Within PBE+D3(BJ), TiSSe (space group P3m1, trigonal) (same cell size and shape as ZrSSe) is found to have a mean NN distance of 2.515 Å and a ⟨d⟩ from the Ti site to its 6 NNs of 2.544 Å.
Within PBE, CdTe (space group P6₃/mmc, hexagonal) (same cell size and shape as MnTe) is found to have a mean NN distance of 2.867 Å and a ⟨d⟩ from the Cd site to its 8 NNs of 2.956 Å.
SnSiO₄ (space group P6₃mc, hexagonal) (same cell size and shape as GeSiO₄) was studied in PBE, where its mean NN distance equals 1.582 Å and its ⟨d⟩ from the Sn site to its 4 NNs equals 1.807 Å.
Co₂Ag (space group P3̄m1, trigonal) (same cell size and shape as Co₂Pd) was studied in PBE, where its mean NN distance equals 2.452 Å and its ⟨d⟩ from the Ag site to its 12 NNs equals 2.670 Å.
WO₃ (space group Cmcm, orthorhombic) (uniaxially strained by -1% along [100]) was studied in PBE (remark: doubtful), where its mean NN distance equals 1.811 Å and its shortest O–X distance (X in the first shell) equals 1.780 Å.
An isolated sheet of ZrVP₂Cl₂ (same cell size and shape as ZrVAs₂Cl₂) was studied in LDA, where its mean NN distance equals 2.402 Å, its z_max − z_min of the atomic positions equals 3.113 Å and its ⟨d⟩ from the P site to its 3 NNs equals 2.397 Å.
WPtS₄ (space group P6̄m2, hexagonal) (biaxially strained by +2% in the (0001) plane, cell otherwise fixed) was studied in PBE+D3(BJ), where its mean NN distance equals 2.431 Å, its shortest W–X distance (X in the first shell) equals 2.445 Å and its maximum distance from W to its first-shell neighbors equals 2.445 Å.
FeNiSi2 (space group P21) (-4.5% biaxial strain in the (001) plane, other dimensions held) was studied in PBE, where its mean NN distance equals 2.243 Å, its shortest Fe–X distance (X in the first shell) equals 2.221 Å and its maximum distance from Fe to its first-shell neighbors equals 2.781 Å.
Within r2SCAN, an isolated sheet of P is found to have a mean NN distance of 2.244 Å, a z_max − z_min of the atomic positions of 1.216 Å, a unit-cell edge length a of 3.267 Å and a ⟨d⟩ from the P site to its 3 NNs of 2.244 Å.
InAlP₂ (space group R3m, rhombohedral) (biaxially strained by +2% in the (0001) plane, cell otherwise fixed) was studied in PBE, where its mean NN distance equals 2.468 Å, its shortest In–X distance (X in the first shell) equals 2.558 Å and its maximum distance from In to its first-shell neighbors equals 2.605 Å.
Within PBEsol, zinc-blende AlP (space group F-43m) (+0.75% shear strain between [110] and [001]) is found to have a mean NN distance of 2.368 Å, a shortest P–X distance (X in the first shell) of 2.368 Å and a maximum distance from P to its first-shell neighbors of 2.375 Å.
GaAlSe₃ (space group C2/m, monoclinic) (same cell size and shape as GaAlS₃) was studied in r2SCAN, where its mean NN distance equals 2.332 Å and its mean first-shell distance ⟨R⟩ for the Se site equals 2.394 Å.
Within PBEsol, In2PAs (space group P-4m2) (+1% biaxial strain in the (001) plane, other dimensions held) is found to have a mean NN distance of 2.589 Å, a shortest In–X distance (X in the first shell) of 2.575 Å and a maximum distance from In to its first-shell neighbors of 2.632 Å.
YGaAlN₃ (space group Cm, monoclinic) (+1.5% shear, axes [001] and [100]) was studied in PBEsol, where its mean NN distance equals 1.965 Å, its shortest Al–X distance (X in the first shell) equals 1.886 Å and its maximum distance from Al to its first-shell neighbors equals 1.938 Å.
CuCd (space group Pm3̄m, cubic) (same cell size and shape as CuZn) was studied in PBEsol, where its mean NN distance equals 2.514 Å and its ⟨d⟩ from the Cd site to its 8 NNs equals 2.514 Å.
LaAgZn (space group P6̄m2, hexagonal) (uniaxially strained by +2% along [112̄0], zero transverse strain) was studied in PBE, where its mean NN distance equals 2.928 Å, its shortest La–X distance (X in the first shell) equals 3.297 Å and its maximum distance from La to its first-shell neighbors equals 3.682 Å.
Within PBEsol, Cr2NbMoN4 (space group P3m1) (+1.5% biaxial strain in the (0001) plane, other dimensions held) is found to have a mean NN distance of 2.091 Å, a shortest Cr–X distance (X in the first shell) of 2.038 Å and a maximum distance from Cr to its first-shell neighbors of 2.091 Å.
Within PBEsol, an isolated sheet of C (in-plane uniaxial ε = +2%, ⊥ shortest lattice translation) (remark: doubtful: the k-mesh, or the interpolation on it, may be too coarse) is found to have a mean NN distance of 1.425 Å, a shortest C–X distance (X in the first shell) of 1.425 Å, a maximum distance from C to its first-shell neighbors of 1.446 Å and an in-plane strain perpendicular to the loading direction of -0.404 %.
Within PBEsol, YC₂ (space group P6/mmm, hexagonal) (same cell size and shape as YB₂) is found to have a mean NN distance of 2.156 Å and a ⟨d⟩ from the C site to its 3 NNs of 1.890 Å.
PdPtSbBi (space group P3m1, trigonal) (+5.4% shear, axes [112̄0] and [0001]) was studied in PBE, where its mean NN distance equals 2.765 Å, its shortest Bi–X distance (X in the first shell) equals 2.827 Å and its maximum distance from Bi to its first-shell neighbors equals 2.894 Å.
Within PBEsol, SrRuO3 (space group I4/mcm) (+3.6% uniaxial strain along [100], other dimensions held) is found to have a mean NN distance of 2.106 Å, a shortest Ru–X distance (X in the first shell) of 1.978 Å and a maximum distance from Ru to its first-shell neighbors of 2.006 Å.
Within PBEsol, NaLaCu10 (space group P6/mmm) (on the lattice of NaLaPd10) is found to have a mean NN distance of 2.716 Å and a mean first-shell distance ⟨R⟩ for the Cu site of 2.656 Å.
Within rev-vdW-DF2, Ge₂SbAlSe₅ (space group P3m1, trigonal) (biaxially strained by +1.6% in the (0001) plane, cell otherwise fixed) is found to have a mean NN distance of 2.736 Å, a shortest Ge–X distance (X in the first shell) of 2.772 Å and a maximum distance from Ge to its first-shell neighbors of 2.877 Å.
In₂GaAs₃ (space group Imm2, orthorhombic) (biaxially strained by +2% in the (001) plane, cell otherwise fixed) was studied in PBE, where its mean NN distance equals 2.592 Å, its shortest As–X distance (X in the first shell) equals 2.532 Å and its maximum distance from As to its first-shell neighbors equals 2.709 Å.
Within PBE, RuCoNiSi₆ (space group P3m1, trigonal) (biaxially strained by +1.5% in the (0001) plane, cell otherwise fixed) is found to have a mean NN distance of 2.357 Å, a shortest Ru–X distance (X in the first shell) of 2.423 Å and a maximum distance from Ru to its first-shell neighbors of 2.532 Å.
Within PBE, CdHgSTe (space group P3m1, trigonal) (uniaxially strained by +1% along [0001], zero transverse strain) is found to have a mean NN distance of 2.657 Å, a shortest Cd–X distance (X in the first shell) of 2.561 Å and a maximum distance from Cd to its first-shell neighbors of 2.813 Å.
Sr₃TiMoO₇ (space group I4mm, tetragonal) (biaxially strained by +3% in the (100) plane, cell otherwise fixed) was studied in PBE, where its mean NN distance equals 2.173 Å, its shortest O–X distance (X in the first shell) equals 1.969 Å and its maximum distance from O to its first-shell neighbors equals 2.124 Å.
β-Si₃N₄ (space group P6₃/m, hexagonal) (+3% shear, axes [112̄0] and [11̄00]) was studied in PBEsol, where its mean NN distance equals 1.736 Å, its shortest Si–X distance (X in the first shell) equals 1.730 Å and its maximum distance from Si to its first-shell neighbors equals 1.748 Å.
Within PBE, Si6GeC5 (space group P31m) (+2% biaxial strain in the (0001) plane, other dimensions held) is found to have a mean NN distance of 1.972 Å, a shortest Ge–X distance (X in the first shell) of 2.301 Å and a maximum distance from Ge to its first-shell neighbors of 2.305 Å.
Within PBEsol, Sc₆CoTe₂ (space group P6̄2m, hexagonal) (uniaxially strained by -1.5% along [0001], zero transverse strain) is found to have a mean NN distance of 2.798 Å, a shortest Co–X distance (X in the first shell) of 2.566 Å and a maximum distance from Co to its first-shell neighbors of 2.566 Å.
Li3As2SbO6 (space group C2/m) (on the lattice of Li3V2SbO6) was studied in PBE, where its mean NN distance equals 2.044 Å and its ⟨d⟩ from the As site to its 6 NNs equals 2.181 Å.
Within PBE, a sheet of GeBi2Te4 (+6% biaxial strain in its plane) is found to have a mean NN distance of 3.101 Å, a z_max − z_min of the atomic positions of 10.71 Å, a shortest Te–X distance (X in the first shell) of 2.943 Å and a maximum distance from Te to its first-shell neighbors of 3.440 Å.